Computed values

Within r²SCAN, hexagonal NbFeBe4 (P-6m2) is found to have a heat of formation of -0.10 eV atom⁻¹.
Within r²SCAN, hexagonal KNaS (P-62m) is found to have a heat of formation of -1.26 eV atom⁻¹.
Within r²SCAN, NaAlSi2N4 (Pc) is found to have a heat of formation of -1.22 eV atom⁻¹.
monoclinic RbNiSnO4 (P21/m) was studied in r²SCAN, where its heat of formation equals -1.55 eV atom⁻¹.
When CaCr2O4 (phase not stated) is measured, the formation enthalpy is -1830 kJ/mol (298 K). Within r²SCAN+U, orthorhombic CaCr2O4 (calcium chromite) (Pmmn) is found to have a heat of formation of -2.70 eV atom⁻¹.
tetragonal Pt2CuGe (I4/mmm) was studied in r²SCAN, where its heat of formation equals -0.26 eV atom⁻¹.
Within r²SCAN, Na2BiO3 (C2) is found to have a heat of formation of -1.50 eV atom⁻¹.
When TiCl3 (phase not stated) is measured, the formation enthalpy is -172.3 kcal/mol, or -1.868 eV/atom (298 K, reduction equilibria). hexagonal TiCl3 (titanium trichloride) (P-62c) was studied in r²SCAN+rVV10, where its heat of formation equals -1.95 eV atom⁻¹.
Within r²SCAN, K2BaSnTe4 (I-42m) is found to have a heat of formation of -1.16 eV atom⁻¹.
Hg3ZnI4 (P-1) was studied in r²SCAN+D4, where its heat of formation equals -0.39 eV atom⁻¹.
monoclinic Cu2BH3S4 (Cm) was studied in HSEsol, where its heat of formation equals -0.36 eV atom⁻¹.
cubic Li4Rh8Sn3 (Pm-3m) was studied in r²SCAN, where its heat of formation equals -0.28 eV atom⁻¹.
monoclinic Cs2Zn3TeS3 (C2/m) was studied in r²SCAN+rVV10, where its heat of formation equals -1.02 eV atom⁻¹.
tetragonal NiBe5C (P4/mmm) was studied in PBE, where its heat of formation equals -0.19 eV atom⁻¹.
orthorhombic LaMnSi2 (Cmcm) was studied in PBE, where its heat of formation equals -0.60 eV atom⁻¹.
Within r²SCANh, tetragonal Ra2LaTaO6 (I4/m) is found to have a heat of formation of -3.33 eV atom⁻¹.
Within r²SCAN+rVV10, Ag6Ge (P63/m) is found to have a heat of formation of 0.07 eV atom⁻¹.
Within r²SCAN, cubic Li2CuSb (F-43m) is found to have a heat of formation of -0.48 eV atom⁻¹.
AgVO3 (Pnma) was studied in r²SCAN+U, where its heat of formation equals -1.73 eV atom⁻¹.
Experimentally, NbBr5 (phase not stated) has a formation enthalpy of -133 kcal/mol (298 K). Within r²SCAN+D4, monoclinic NbBr5 (niobium pentabromide) (C2/m) is found to have a heat of formation of -1.02 eV atom⁻¹.
rhombohedral Ca3Bi2I6 (R-3m) was studied in r²SCAN+rVV10, where its heat of formation equals -1.49 eV atom⁻¹.
Within r²SCAN, trigonal TiNb2MoC4 (P3m1) is found to have a heat of formation of -0.59 eV atom⁻¹.
monoclinic Tl4YAgTe4 (P21/m) was studied in r²SCAN+rVV10, where its heat of formation equals -0.63 eV atom⁻¹.
orthorhombic La4Zn2Sb5As3 (Pmm2) was studied in r²SCAN+rVV10, where its heat of formation equals -1.02 eV atom⁻¹.